First-principles data

Q: What does r2SCAN give for Cu2NiSiO4 (space group P2/m, no. 10) (+1.6% [001] uniaxial strain)?
A: The minimum optical phonon frequency ω_min at the Γ point (imaginary modes negative) is 90.12 cm⁻¹.

Task: estimate the r²SCAN+D3(BJ) result for Ca2CdIBr5 (space group Cm, no. 8) (+1.2% [010] uniaxial strain).
Answer: minimum optical phonon frequency ω_min at the Γ point (imaginary modes negative) 31.90 cm⁻¹

Task: estimate the MACE-MPA-0 (machine-learned potential) result for Ag2Au (space group I4/mmm, no. 139).
Answer: minimum optical phonon frequency ω_min at the Γ point (imaginary modes negative) 70.66 cm⁻¹

Q: What does r2SCAN give for In3Al3P2Sb4 (space group P3m1)?
A: The minimum optical phonon frequency ω_min at the Γ point (imaginary modes negative) is 27.63 cm⁻¹.

Q: What does r²SCAN+rVV10 give for InPbTe (space group R-3m)?
A: The minimum optical phonon frequency ω_min at the Γ point (imaginary modes negative) is 17.09 cm⁻¹.

Q: What does LDA+U give for vanadium dioxide (space group Fm-3m, no. 225)?
A: The minimum optical phonon frequency ω_min at the Γ point (imaginary modes negative) is 274.7 cm⁻¹.

Q: What does LDA give for sulphur (space group P3_221, no. 154) (+1.5% [0001] uniaxial strain) (remark: doubtful: it relaxed to a cell whose proportions differ from the given one's by over 8%)?
A: The minimum optical phonon frequency ω_min at the Γ point (imaginary modes negative) is 12.00 cm⁻¹.

Q: What does PBEsol give for Zr3Mg2 (space group R-3m) (on the lattice of Ti3Mg2)?
A: The minimum optical phonon frequency ω_min at the Γ point (imaginary modes negative) is 109.7 cm⁻¹.

Q: What does PET-MAD-S 1.6 (machine-learned potential) give for Y3Ga2InN6 (space group C2/m, no. 12)?
A: The minimum optical phonon frequency ω_min at the Γ point (imaginary modes negative) is -280.7 cm⁻¹.

Task: estimate the PET-OMat-S (machine-learned potential) result for Mo6PtGa (space group Pm-3, no. 200).
Answer: minimum optical phonon frequency ω_min at the Γ point (imaginary modes negative) 98.79 cm⁻¹

Q: What does PBEsol give for RbInTe2 (space group I4/mcm, no. 140)?
A: The minimum optical phonon frequency ω_min at the Γ point (imaginary modes negative) is 43.71 cm⁻¹, the lattice thermal conductivity at 300 K, averaged over x, y and z is 1.032 W m-1 K-1, the κ_lat ⊥ c at 300 K is 0.680 W m-1 K-1, the κ_L,c(300 K) is 1.736 W m-1 K-1 and the average lattice thermal conductivity of the isotopically pure crystal at 300 K is 1.038 W m-1 K-1.

Q: What does PBEsol give for GaAlP2 (space group P-4m2)?
A: The minimum optical phonon frequency ω_min at the Γ point (imaginary modes negative) is 116.6 cm⁻¹, the lattice thermal conductivity at 300 K, averaged over x, y and z is 47.10 W m-1 K-1, the κ_lat ⊥ c at 300 K is 49.80 W m-1 K-1, the κ_L,c(300 K) is 41.70 W m-1 K-1 and the average lattice thermal conductivity of the isotopically pure crystal at 300 K is 48.22 W m-1 K-1.